Relaxed structures from a DFT study of interstitial Zn in YAl3N4 (Cm)

They can include metastable forms and reference structures, such as a clean host or a free molecule. Learned potentials proposed many of the starting structures, and made any amorphous part.

A periodic cell (Al27N36Y9Zn, charge -4), relaxed in HSE06 with forces of up to 0.14 eV/Å left:
73
Lattice="0 -9.8123 0 9.1326 0 5.0285 -8.6343 -4.9061 5.0669" pbc="T T T"
Y 0.137 -0.118 0.076
N -0.182 -8.208 1.275
N 0.002 -1.79 1.442
N -0.159 -4.839 1.502
Al 1.543 -8.31 2.058
Al 1.595 -4.551 2.252
Al 1.677 -1.641 2.281
Al -1.49 -8.229 2.563
Al -1.439 -1.721 2.616
Al -1.51 -4.93 2.667
Al 4.758 -3.271 2.742
N 2.858 -3.098 2.727
N -4.545 -9.967 3.553
N -1.418 -9.845 3.568
N 5.16 -8.147 3.611
N -1.407 -6.626 3.589
N 5.05 -1.625 3.635
N 5.124 -4.864 3.697
N -1.499 -3.288 3.703
N -4.73 -3.507 3.754
N 1.098 -8.261 3.945
N -4.76 -6.732 3.908
Al -5.489 -11.534 4.074
N 1.008 -11.405 4.096
Al -5.602 -8.541 4.117
N 0.988 -4.899 4.088
Al -5.666 -5.06 4.37
Al 0.259 -6.593 4.491
Al 0.196 -9.816 4.578
Al 0.181 -3.264 4.625
Y 3.239 -8.173 4.687
Al 6.694 -8.078 4.719
Y 3.162 -4.958 4.687
Al 6.643 -4.924 4.711
Al 6.566 -1.801 4.67
Y 3.148 -1.76 4.781
Y -8.351 -8.271 5.067
Y -8.209 -11.337 5.209
Y -2.982 -9.928 5.188
Y -2.905 -6.569 5.169
Y -3.075 -13.055 5.32
N -6.393 -9.511 5.529
N 3.384 -9.819 6.039
N 3.351 -6.586 6.14
N 3.384 -3.381 6.156
N -6.299 -5.037 6.287
N -2.355 -4.925 6.426
N -2.185 -11.464 6.469
Zn -5.54 -11.336 6.504
N 0.135 -9.791 6.519
N -2.585 -8.222 6.46
N 6.023 -8.202 6.518
N 0.108 -6.63 6.473
N 6.074 -1.759 6.51
N 6.024 -5.015 6.593
N 0.218 -3.325 6.566
Al 5.085 -9.892 6.85
Al 5.035 -3.429 7.018
Al 4.98 -6.618 7.061
Al -0.606 -4.953 7.089
Al -0.558 -11.469 7.246
Al 1.919 -9.849 7.222
Al -0.818 -8.235 7.175
Al 1.89 -6.633 7.285
Al 1.965 -3.378 7.352
Al -3.433 -11.367 7.817
Al -3.018 -4.914 8.095
N 1.979 -11.502 8.182
N 1.976 -8.248 8.173
N 1.906 -5.032 8.321
N -1.315 -4.958 9.034
N -1.104 -11.415 9.139
N -1.174 -8.213 9.077

A periodic cell (Al27N36Y9Zn, charge +2), relaxed in DD-RSH-CAM with forces of up to 0.14 eV/Å left:
73
Lattice="0 -9.8123 0 9.1326 0 5.0285 -8.6343 -4.9061 5.0669" pbc="T T T"
Y -0.07 -6.564 0.05
Y -0.07 -3.247 0.05
N 0.366 -8.215 1.32
N 0.367 -1.596 1.319
N 0.192 -4.906 1.353
Zn -2.206 -9.809 1.716
Al 2.111 -8.175 1.938
Al 2.112 -1.633 1.937
Al 1.902 -4.903 2.086
Al -1.256 -4.905 2.491
Al -0.376 -8.117 2.94
Al -0.373 -1.693 2.939
N 4.666 -8.176 3.277
N 4.664 -1.635 3.276
N -1.044 -9.812 3.437
N 4.742 -4.906 3.379
N -1.038 -6.502 3.526
N -1.034 -3.308 3.527
N -4.733 -9.807 3.878
N -4.613 -6.573 3.919
N -4.611 -3.227 3.918
N 1.227 -11.461 3.979
N 7.208 -9.808 4.007
N 1.226 -8.155 3.977
N 1.417 -4.903 4.015
Al 6.223 -8.182 4.366
Al -5.453 -4.901 4.375
Al 6.319 -4.901 4.423
Al 6.221 -1.621 4.366
Al -5.559 -11.441 4.464
Al -5.559 -8.174 4.464
Al 0.492 -6.41 4.663
Al 0.496 -3.394 4.665
Al 0.592 -9.809 4.792
Y -2.732 -9.809 4.913
Y 3.255 -8.134 4.971
Y -2.671 -6.543 4.994
Y -8.516 -4.904 5.008
Y -2.67 -3.265 4.993
Y 3.257 -1.679 4.971
Y 3.336 -4.9 5.061
N 2.917 -9.81 6.231
N -2.551 -11.411 6.289
N 5.607 -11.315 6.269
N 5.611 -8.299 6.27
N -2.551 -8.208 6.29
N -2.492 -4.903 6.344
N 3.295 -6.558 6.367
N -5.681 -4.903 6.411
N 3.295 -3.251 6.368
N -5.745 -11.409 6.485
N -5.744 -8.21 6.484
N 6.033 -4.903 6.512
N 0.016 -9.808 6.615
N 0.11 -6.527 6.581
N 0.109 -3.278 6.581
Al 4.549 -9.806 7.045
Al 5.012 -6.59 7.085
Al 5.012 -3.213 7.084
Al -0.915 -11.454 7.152
Al -0.915 -8.163 7.151
Al -0.854 -4.902 7.169
Al -3.999 -11.414 7.43
Al -4 -8.211 7.431
Al -3.987 -4.905 7.402
Al 1.872 -6.559 7.515
Al 1.871 -3.251 7.515
Al 1.71 -9.811 7.58
N 1.928 -11.454 8.545
N 1.927 -8.168 8.545
N 2.052 -4.904 8.451
N -1.478 -11.469 9
N -1.478 -8.144 9

A periodic cell (Al27N36Y9Zn, charge +1, net moment 1 μB), relaxed in DD-RSH-CAM:
73
Lattice="0 -9.8123 0 9.1326 0 5.0285 -8.6343 -4.9061 5.0669" pbc="T T T"
Y -0.074 -6.584 0.065
Y -0.073 -3.227 0.064
N 0.475 -8.188 1.336
N 0.204 -4.905 1.333
N 0.474 -1.623 1.336
Zn -2.238 -9.81 1.577
Al 2.184 -8.165 1.968
Al 2.184 -1.643 1.969
Al 1.914 -4.904 2.069
Al -1.229 -4.905 2.492
Al -0.349 -8.172 2.928
Al -0.35 -1.637 2.928
N 4.643 -8.17 3.256
N 4.643 -1.637 3.256
N 4.753 -4.904 3.385
N -1.026 -6.523 3.496
N -1.026 -3.287 3.495
N -0.941 -9.811 3.626
N -4.742 -9.807 3.876
N -4.626 -6.57 3.915
N 7.148 -6.571 3.941
N -4.625 -3.232 3.914
N 7.147 -3.233 3.939
N 1.262 -8.141 3.994
N 1.406 -4.904 3.993
N 1.263 -1.666 3.994
Al 6.208 -8.187 4.346
Al 6.208 -1.617 4.345
Al -5.486 -4.902 4.394
Al 6.318 -4.902 4.437
Al -5.564 -11.443 4.469
Al -5.565 -8.173 4.468
Al 0.502 -6.43 4.643
Al 0.503 -3.377 4.642
Al 0.605 -9.81 4.838
Y -2.724 -9.81 4.905
Y 3.271 -8.132 5.001
Y -2.666 -6.551 4.963
Y 3.316 -4.904 5.041
Y -2.665 -3.254 4.962
Y 3.271 -1.677 5.001
Y -8.571 -4.905 5.101
N 5.507 -11.332 6.233
N 2.88 -9.811 6.245
N 5.509 -8.284 6.234
N -2.542 -11.414 6.284
N -2.542 -8.205 6.282
N -2.491 -4.902 6.289
N 3.251 -6.528 6.372
N -5.639 -4.904 6.412
N 3.252 -3.282 6.374
N -5.709 -11.389 6.48
N -5.709 -8.23 6.48
N 6.017 -4.902 6.507
N 0.1 -6.53 6.569
N 0.099 -3.275 6.568
N 0.023 -9.809 6.676
Al 4.528 -9.808 7.048
Al 4.972 -6.582 7.078
Al -0.86 -4.902 7.145
Al 4.973 -3.223 7.078
Al -0.914 -11.453 7.157
Al -0.915 -8.164 7.157
Al -3.986 -11.402 7.422
Al -3.986 -8.218 7.422
Al -3.964 -4.903 7.38
Al 1.84 -6.539 7.532
Al 1.839 -3.267 7.532
Al 1.699 -9.81 7.613
N 2.001 -4.903 8.491
N 1.92 -11.46 8.562
N 1.92 -8.159 8.561
N -1.463 -4.902 8.99

A periodic cell (Al27N36Y9Zn), relaxed in DD-RSH-CAM:
73
Lattice="0 -9.8123 0 9.1326 0 5.0285 -8.6343 -4.9061 5.0669" pbc="T T T"
N -0.437 -8.177 1.155
N 0 -4.881 1.339
N -0.013 -1.685 1.333
Al 1.266 -8.175 1.962
Al 1.73 -4.953 2.025
Al 1.715 -1.605 2.017
Al -1.403 -4.903 2.502
Al -1.412 -1.646 2.497
Al -1.515 -8.178 2.632
N -1.297 -9.846 3.539
N -1.304 -6.515 3.547
N 4.888 -4.902 3.477
N -1.25 -3.272 3.472
N 4.886 -1.623 3.46
N 1.136 -8.177 3.821
N 5.18 -8.153 3.895
N 1.288 -4.937 3.898
N 1.291 -1.606 3.891
N -4.718 -9.855 3.97
N -4.728 -6.505 3.961
N -4.698 -3.279 3.952
Al -5.681 -4.903 4.335
Al -5.662 -11.467 4.361
Al 0.409 -3.27 4.392
Al 0.35 -9.818 4.454
Al -5.546 -8.182 4.467
Al 0.346 -6.539 4.461
Al 6.428 -4.8 4.606
Al 6.421 -1.715 4.589
Y 3.228 -8.178 4.795
Y 3.256 -4.927 4.946
Y 3.26 -1.615 4.935
Al 6.678 -8.175 4.962
Y -2.805 -9.876 5.131
Y -8.564 -8.187 5.05
Y -2.815 -6.474 5.14
Y -2.672 -13.092 5.152
N -6.476 -14.639 6.172
N -6.419 -11.557 6.202
N 3.37 -9.752 6.239
N 3.372 -6.606 6.241
N 3.426 -3.269 6.262
N -2.245 -11.459 6.42
N -2.522 -8.178 6.369
N -2.189 -4.905 6.41
N 0.274 -3.26 6.394
N 0.204 -9.749 6.452
N -5.854 -8.181 6.52
N 0.217 -6.616 6.453
N 5.995 -1.635 6.546
Zn -5.001 -13.206 6.584
N 6.002 -4.904 6.55
N 5.957 -8.179 6.774
Al -0.538 -11.423 7.061
Al 4.989 -9.805 7.146
Al -0.808 -8.175 7.104
Al 4.991 -6.555 7.144
Al -0.507 -4.93 7.069
Al 5.051 -3.27 7.132
Al 1.941 -3.264 7.337
Al 1.929 -9.758 7.379
Al 1.93 -6.611 7.377
Al -3.933 -8.173 7.557
Al -3.097 -14.608 7.979
Al -3.071 -11.516 8.023
N 1.925 -11.437 8.272
N 1.899 -4.92 8.255
N 2.027 -8.184 8.437
N -1.383 -11.354 9.022
N -1.33 -8.167 9.022
N -1.402 -4.971 9.023
Y 0.582 -11.383 10.045
Y 0.566 -4.983 10.047

A periodic cell (Al27N36Y9Zn, charge -1, net moment 1 μB), relaxed in DD-RSH-CAM with forces of up to 0.18 eV/Å left:
73
Lattice="0 -9.8123 0 9.1326 0 5.0285 -8.6343 -4.9061 5.0669" pbc="T T T"
N -0.337 -1.657 1.245
N -0.324 -8.117 1.252
N -0.235 -4.883 1.302
Al 1.441 -8.111 1.891
Al 1.576 -4.885 1.916
Al 1.438 -1.651 1.891
Al -1.521 -11.45 2.627
Al -1.521 -8.133 2.621
Al -1.504 -4.885 2.603
N -1.358 -9.79 3.579
N -1.389 -6.501 3.619
N 5.047 -4.887 3.606
N -1.397 -3.271 3.624
N 1.177 -8.154 3.745
N 5.109 -8.099 3.655
N 5.12 -1.688 3.674
N 1.167 -1.615 3.745
N 1.233 -4.887 3.797
N -4.812 -13.07 3.939
N -4.811 -6.507 3.939
N -4.773 -9.791 3.97
N 7.233 -6.497 4.076
Al 0.351 -9.785 4.337
Al 0.349 -6.54 4.337
Al 0.347 -3.239 4.326
Al -5.691 -11.427 4.399
N 7.048 -9.786 4.392
Al -5.685 -8.151 4.405
Al -5.701 -4.884 4.353
Y 3.238 -8.178 4.725
Y 3.24 -1.591 4.725
Y 3.256 -4.884 4.835
Al 6.538 -4.885 4.847
Y -8.559 -11.4 5.022
Y -8.542 -8.183 5.021
Al 6.504 -8.119 4.961
Al 6.514 -1.642 4.959
Y -2.862 -9.796 5.171
Y -2.865 -13.174 5.333
Y -2.856 -6.415 5.323
N -6.655 -4.882 6.047
N -6.409 -11.435 6.182
N 3.407 -9.793 6.15
N -6.408 -8.14 6.191
N 3.442 -6.542 6.157
N 0.409 -3.151 6.248
N 3.44 -3.226 6.159
N 0.292 -9.787 6.326
N 0.4 -6.634 6.263
N -2.257 -11.434 6.413
N -2.279 -8.155 6.4
N -1.865 -4.887 6.566
N 5.954 -4.877 6.671
N 5.924 -11.449 6.767
N 5.919 -8.132 6.769
Al -0.096 -4.891 6.829
Al -0.479 -11.424 6.875
Al -0.51 -8.165 6.944
Zn -4.962 -4.901 6.935
Al 4.959 -9.79 7.162
Al 4.977 -6.518 7.177
Al 4.977 -3.245 7.175
Al 1.977 -9.792 7.291
Al 2.012 -6.602 7.273
Al 2.012 -3.175 7.275
Al -2.949 -11.416 8.08
Al -2.966 -8.175 8.065
Al -2.857 -4.891 8.11
N 1.694 -4.887 8.087
N 1.915 -11.407 8.255
N 1.93 -8.182 8.257
N -1.358 -8.197 9.052
Y 0.468 -4.883 10.032

A periodic cell (Al27N36Y9Zn, charge -2), relaxed in DD-RSH-CAM with forces of up to 0.14 eV/Å left:
73
Lattice="0 -9.8123 0 9.1326 0 5.0285 -8.6343 -4.9061 5.0669" pbc="T T T"
N -0.342 -8.231 1.245
N -0.357 -4.894 1.229
N -0.254 -1.659 1.317
Al 1.427 -8.228 1.898
Al 1.428 -4.903 1.897
Al 1.561 -1.656 1.929
Zn 3.617 -6.541 2.06
Al -1.529 -11.466 2.611
Al -1.53 -8.217 2.627
Al -1.521 -4.903 2.636
N -1.409 -9.853 3.617
N -1.375 -6.563 3.592
N -1.41 -3.263 3.621
N 5.125 -8.283 3.699
N 1.144 -8.2 3.745
N 1.128 -4.919 3.739
N 5.159 -4.822 3.746
N 5.038 -1.655 3.657
N 1.222 -1.651 3.806
N -4.79 -9.81 3.965
N -4.808 -6.558 3.97
N -4.795 -3.31 3.964
N 7.242 -0.055 4.083
Al 0.327 -9.804 4.331
Al 0.339 -6.565 4.339
Al 0.327 -3.307 4.322
Al -5.702 -8.203 4.401
Al -5.71 -4.916 4.402
N 7.035 -6.568 4.469
Al -5.36 -11.469 4.677
Y 3.228 -8.153 4.706
Y 3.228 -4.952 4.688
Y 3.236 -1.653 4.874
Al 6.543 -1.652 4.882
Y -8.544 -8.166 5.03
Al 6.516 -8.241 4.998
Y -8.56 -4.956 5.036
Al 6.549 -4.889 5.017
Y -2.9 -6.564 5.168
Y -2.84 -12.995 5.366
Y -2.838 -9.944 5.355
N -6.67 -11.474 6.058
N 3.403 -9.8 6.182
N 0.33 -9.682 6.224
N -6.429 -8.208 6.19
N 3.394 -6.548 6.151
N -6.427 -4.916 6.193
N 0.341 -3.427 6.212
N 3.406 -3.322 6.185
N 0.281 -6.564 6.325
N -2.31 -8.174 6.43
N -2.295 -4.955 6.437
N -1.905 -11.468 6.639
N 5.926 -11.469 6.693
Al -0.118 -11.464 6.821
N 5.903 -8.22 6.794
N 5.915 -4.896 6.805
Al -0.532 -8.169 6.937
Al -0.512 -4.947 6.875
Al 4.94 -9.823 7.199
Al 4.941 -6.555 7.165
Al 4.942 -3.298 7.199
Al 1.939 -9.765 7.258
Al 1.966 -6.559 7.292
Al 1.945 -3.353 7.26
N 1.452 -11.467 7.94
Al -2.953 -8.165 8.11
Al -2.955 -4.954 8.111
Al -2.872 -11.454 8.2
N 1.909 -8.18 8.255
N 1.894 -4.941 8.257
N -1.346 -8.128 9.074
Y 0.503 -11.474 9.984

A periodic cell (Al27N36Y9Zn, charge -4, net moment 2 μB), relaxed in DD-RSH-CAM:
73
Lattice="0 -9.8123 0 9.1326 0 5.0285 -8.6343 -4.9061 5.0669" pbc="T T T"
N -0.372 -8.249 1.26
N 0.014 -4.813 1.486
N -0.074 -1.749 1.465
Zn 3.272 -6.367 1.852
Al 1.518 -8.379 1.953
Al 1.659 -1.656 2.266
Al 1.683 -4.513 2.352
Al -1.554 -8.196 2.641
Al -1.473 -11.457 2.657
Al -1.415 -4.868 2.656
Al 4.761 -3.196 2.773
N 2.857 -3.059 2.815
N -1.393 -6.549 3.592
N -4.75 -9.946 3.732
N -1.489 -9.796 3.651
N 5.129 -4.807 3.689
N -1.472 -3.252 3.695
N 5.037 -1.576 3.693
N 5.224 -8.164 3.763
N -4.724 -6.537 3.847
N -4.7 -3.387 3.803
N 1.078 -8.201 3.853
Al -5.678 -11.588 4.138
N 0.982 -11.346 4.097
N 7.34 -6.472 4.051
N 0.979 -4.851 4.124
Al -5.607 -8.27 4.223
Al -5.679 -4.938 4.391
Al 0.264 -6.546 4.493
Al 0.176 -9.75 4.567
Al 0.189 -3.214 4.62
Y 3.238 -8.125 4.675
Y 3.182 -4.895 4.696
Al 6.595 -4.796 4.744
Al 6.547 -1.735 4.733
Y 3.126 -1.693 4.818
Al 6.722 -8.148 4.896
Y -8.383 -8.188 5.092
Y -8.487 -5.015 5.126
Y -8.418 -11.392 5.174
Y -2.916 -6.498 5.167
Y -3.009 -12.99 5.332
Y -3.049 -9.851 5.281
N -6.498 -12.231 5.652
N 3.355 -9.755 6.09
N 3.351 -6.534 6.134
N 3.39 -3.317 6.199
N -6.345 -5.102 6.298
N -2.148 -11.404 6.487
N 0.137 -9.686 6.507
N -2.582 -8.129 6.493
N 0.117 -6.575 6.479
N -2.371 -4.875 6.459
N 0.195 -3.292 6.545
N 6.083 -4.913 6.603
N 6.033 -1.669 6.579
N 5.95 -8.171 6.658
Al 4.978 -9.842 7.005
Al 4.977 -6.525 7.061
Al -0.613 -4.917 7.092
Al 5.038 -3.337 7.069
Al -0.463 -11.4 7.202
Al 1.91 -9.738 7.248
Al -0.822 -8.154 7.184
Al 1.906 -6.558 7.291
Al 1.924 -3.323 7.329
Al -3 -14.695 8.143
Al -3.037 -11.4 8.08
N 1.808 -11.41 8.134
N 1.962 -8.158 8.226
N 1.909 -4.947 8.307
N -1.187 -8.143 9.105
N -1.301 -4.962 9.055

A periodic cell (Al27N36Y9Zn, charge -2, net moment 2 μB), relaxed in DD-RSH-CAM:
73
Lattice="0 -9.8123 0 9.1326 0 5.0285 -8.6343 -4.9061 5.0669" pbc="T T T"
N -0.342 -8.242 1.272
N -0.337 -4.884 1.276
N -0.284 -1.661 1.312
Al 1.498 -8.237 1.923
Al 1.49 -4.892 1.92
Al 1.537 -1.654 1.932
Al -1.537 -11.465 2.63
Al -1.514 -8.22 2.666
Al -1.518 -4.899 2.66
N -1.386 -6.556 3.614
N 5.065 -1.653 3.64
N -1.432 -9.859 3.655
N -1.428 -3.262 3.651
N 5.182 -8.268 3.786
N 1.1 -8.203 3.788
N 1.116 -4.914 3.787
N 5.172 -4.847 3.768
N 1.202 -1.65 3.82
N -4.833 -13.092 3.92
N -4.83 -9.833 3.921
N -4.779 -6.556 3.958
Al -5.745 -11.462 4.324
N 7.124 -6.555 4.306
Al 0.302 -9.819 4.386
Al -5.702 -8.187 4.393
Al 0.314 -6.558 4.388
Al -5.704 -4.928 4.392
Al 0.307 -3.297 4.381
Y 3.233 -8.163 4.677
Y 3.234 -4.948 4.685
Y 3.245 -1.649 4.834
Al 6.584 -1.649 4.852
Y -8.53 -8.178 5.046
Al 6.596 -8.214 4.993
Y -8.531 -4.948 5.046
Al 6.583 -4.901 4.981
Y -2.888 -6.558 5.202
Y -2.935 -13.006 5.348
Y -2.938 -9.93 5.351
N -6.672 -11.466 6.011
N 3.41 -9.792 6.144
N 3.392 -6.558 6.134
N 3.412 -3.318 6.145
N -6.438 -8.172 6.177
N -6.447 -4.957 6.168
N 0.342 -9.749 6.324
N 0.345 -3.368 6.319
N -2.304 -8.202 6.43
N 0.254 -6.56 6.366
N -2.297 -4.917 6.435
N -1.976 -11.469 6.566
N 5.936 -11.462 6.665
N 5.937 -8.205 6.785
N 5.936 -4.907 6.775
Al -0.22 -11.465 6.904
Zn -5.039 -11.501 7.001
Al -0.534 -8.187 6.995
Al -0.528 -4.931 6.986
Al 4.959 -9.811 7.16
Al 4.953 -6.559 7.153
Al 4.958 -3.3 7.159
Al 1.988 -9.763 7.279
Al 1.96 -6.559 7.282
Al 1.99 -3.354 7.279
N 1.75 -11.465 8.124
Al -2.966 -8.189 8.106
Al -2.965 -4.923 8.111
Al -2.922 -11.467 8.15
N 1.914 -4.946 8.25
N 1.915 -8.171 8.252
N -1.329 -8.148 9.051
N -1.333 -4.969 9.064
Y 0.505 -11.468 10.064

A periodic cell (Al27N36Y9Zn, charge -2), relaxed in DD-RSH-CAM with forces of up to 0.14 eV/Å left:
73
Lattice="0 -9.8123 0 9.1326 0 5.0285 -8.6343 -4.9061 5.0669" pbc="T T T"
N -0.34 -8.229 1.243
N -0.345 -4.894 1.237
N -0.246 -1.656 1.329
Al 1.431 -8.218 1.893
Al 1.431 -4.903 1.891
Al 1.57 -1.653 1.921
Zn 3.616 -6.555 2.077
Al -1.53 -11.465 2.613
Al -1.528 -8.217 2.625
Al -1.523 -4.903 2.631
N -1.411 -9.852 3.619
N -1.378 -6.562 3.594
N -1.411 -3.263 3.621
N 5.13 -8.283 3.696
N 1.142 -8.202 3.738
N 1.134 -4.915 3.734
N 5.143 -4.834 3.716
N 5.026 -1.654 3.652
N 1.232 -1.653 3.797
N -4.792 -9.804 3.973
N -4.814 -6.558 3.968
N -4.796 -3.308 3.974
N 7.23 -3.235 4.113
N 7.228 -0.062 4.105
Al 0.333 -9.814 4.304
Al 0.347 -6.559 4.315
Al 0.331 -3.304 4.306
Al -5.712 -8.201 4.401
Al -5.714 -4.915 4.403
N 7.021 -6.561 4.493
Al -5.348 -11.465 4.693
Y 3.228 -8.155 4.702
Y 3.226 -4.952 4.689
Y 3.235 -1.653 4.876
Al 6.516 -1.652 4.907
Y -8.565 -8.161 5.033
Al 6.511 -8.241 5.006
Y -8.569 -4.961 5.037
Al 6.521 -4.878 5.018
Y -2.903 -6.563 5.17
Y -2.832 -12.995 5.372
Y -2.834 -9.942 5.368
N -6.667 -11.47 6.05
N 3.401 -6.55 6.15
N 3.408 -9.799 6.187
N 0.349 -9.696 6.194
N -6.427 -8.208 6.187
N -6.427 -4.909 6.187
N 0.345 -3.427 6.196
N 3.408 -3.324 6.188
N 0.302 -6.559 6.302
N -2.282 -8.165 6.442
N -2.284 -4.962 6.44
N -1.892 -11.467 6.646
N 5.915 -11.463 6.715
Al -0.111 -11.467 6.801
Al -0.494 -8.172 6.843
N 5.901 -8.222 6.802
N 5.908 -4.894 6.811
Al -0.498 -4.949 6.857
Al 4.939 -9.821 7.21
Al 4.944 -6.555 7.166
Al 4.939 -3.297 7.211
Al 1.942 -9.773 7.258
Al 1.976 -6.559 7.291
Al 1.943 -3.351 7.258
N 1.44 -11.468 7.928
Al -2.942 -8.164 8.12
Al -2.95 -4.958 8.115
Al -2.86 -11.459 8.206
N 1.889 -8.182 8.249
N 1.886 -4.94 8.253
Y 0.495 -11.469 9.985

A periodic cell (Al27N36Y9Zn, charge -3, net moment 3 μB), relaxed in DD-RSH-CAM:
73
Lattice="0 -9.8123 0 9.1326 0 5.0285 -8.6343 -4.9061 5.0669" pbc="T T T"
Y 0.192 -6.498 0.107
N -0.365 -8.258 1.259
N 0.055 -4.816 1.491
N -0.073 -1.756 1.454
Al 1.508 -8.371 1.947
Zn 3.276 -6.361 1.89
Al 1.632 -1.623 2.269
Al 1.639 -4.559 2.449
Al -1.543 -8.2 2.637
Al -1.404 -4.862 2.648
N 2.822 -3.062 2.65
Al -1.469 -11.463 2.652
Al 4.738 -3.206 2.738
N -1.472 -9.802 3.642
N -1.371 -6.544 3.577
N 5.118 -4.796 3.681
N -1.466 -3.255 3.695
N 5.027 -1.601 3.678
N -4.751 -9.908 3.761
N 5.207 -8.176 3.76
N -4.709 -3.373 3.809
N 1.086 -8.202 3.854
N -4.701 -6.526 3.852
N 0.994 -11.352 4.099
Al -5.543 -8.217 4.05
N 7.319 -6.474 4.054
Al -5.686 -11.578 4.156
N 0.988 -4.843 4.187
Al -5.683 -4.925 4.396
Al 0.27 -6.552 4.504
Al 0.186 -9.752 4.567
Al 0.179 -3.206 4.648
Y 3.236 -8.138 4.688
Y 3.205 -4.916 4.737
Al 6.585 -4.792 4.735
Al 6.538 -1.743 4.731
Y 3.132 -1.701 4.81
Al 6.701 -8.158 4.89
Y -8.369 -8.191 5.089
Y -8.502 -5.02 5.116
Y -2.877 -6.49 5.16
Y -3.012 -12.998 5.333
Y -3.005 -9.859 5.274
N -6.499 -12.179 5.681
N 3.354 -9.783 6.1
N 3.362 -6.547 6.155
N 3.388 -3.312 6.202
N -6.357 -5.088 6.283
N -2.156 -11.415 6.491
N 0.13 -9.689 6.509
N -2.586 -8.133 6.482
N 0.109 -6.581 6.487
N -2.371 -4.876 6.461
N 6.089 -4.905 6.598
N 0.19 -3.284 6.566
N 6.028 -1.668 6.586
N 5.95 -8.174 6.664
Al 4.987 -9.851 7.007
Al 5.006 -6.512 7.053
Al -0.619 -4.913 7.099
Al 5.037 -3.327 7.075
Al -0.478 -11.402 7.21
Al 1.897 -9.755 7.245
Al -0.829 -8.157 7.187
Al 1.891 -6.546 7.286
Al 1.923 -3.315 7.337
Al -3.047 -11.405 8.083
Al -3.014 -4.895 8.138
N 1.81 -11.405 8.154
N 1.97 -8.159 8.224
N 1.91 -4.947 8.308
N -1.167 -8.149 9.121
N -1.319 -4.971 9.058

A periodic cell (Al27N36Y9Zn, charge -3, net moment 1 μB), relaxed in DD-RSH-CAM:
73
Lattice="0 -9.8123 0 9.1326 0 5.0285 -8.6343 -4.9061 5.0669" pbc="T T T"
N -0.335 -8.262 1.247
N 0.01 -4.84 1.507
N -0.048 -1.777 1.467
Al 1.489 -8.391 1.926
Al 1.649 -1.638 2.29
Al 1.607 -4.501 2.447
Al -1.46 -11.468 2.645
Al -1.549 -8.196 2.598
Al -1.426 -4.878 2.667
Al 4.731 -3.206 2.755
N 2.824 -3.071 2.805
N -1.447 -9.784 3.613
N 5.145 -8.119 3.64
N -1.384 -6.571 3.585
N -4.714 -9.99 3.722
N 5.122 -4.789 3.717
N -1.473 -3.251 3.7
N 5.014 -1.575 3.668
N 1.144 -8.18 3.83
N -4.708 -3.415 3.817
N -4.727 -6.577 3.864
N 7.327 -6.466 4.048
Al -5.673 -11.616 4.128
N 0.987 -11.341 4.11
Al -5.575 -8.332 4.211
N 0.966 -4.843 4.185
Al -5.683 -4.966 4.403
Al 0.266 -6.548 4.501
Al 0.204 -9.735 4.555
Al 0.176 -3.199 4.648
Y 3.244 -8.137 4.729
Al 6.518 -1.737 4.715
Al 6.663 -8.133 4.827
Y 3.186 -4.889 4.75
Al 6.592 -4.785 4.768
Y 3.126 -1.701 4.83
Y -8.364 -8.219 5.106
Y -8.531 -5.051 5.113
Y -8.413 -11.403 5.175
Y -2.986 -9.838 5.242
Y -2.908 -6.513 5.166
Y -3.012 -12.984 5.328
N -6.445 -12.181 5.719
N 3.362 -9.763 6.105
N 3.348 -6.536 6.157
N 3.389 -3.308 6.222
N -6.353 -5.095 6.301
N -2.371 -4.876 6.435
N -2.128 -11.386 6.465
N 0.15 -9.675 6.501
N -2.579 -8.136 6.503
N 0.116 -6.583 6.491
N 5.945 -8.179 6.607
N 6.078 -4.924 6.622
N 0.193 -3.287 6.565
N 6.043 -1.683 6.569
Zn -5.345 -11.051 6.804
Al 5 -9.87 6.995
Al 4.979 -6.536 7.074
Al -0.625 -4.914 7.081
Al 5.042 -3.345 7.083
Al -0.453 -11.393 7.193
Al -0.824 -8.155 7.196
Al 1.911 -9.748 7.261
Al 1.9 -6.569 7.313
Al 1.918 -3.333 7.346
Al -3.011 -11.333 8.051
Al -3.032 -4.882 8.104
N 1.815 -11.42 8.155
N 1.981 -8.174 8.246
N 1.902 -4.959 8.325
N -1.352 -4.934 9.048
N -1.172 -8.135 9.122
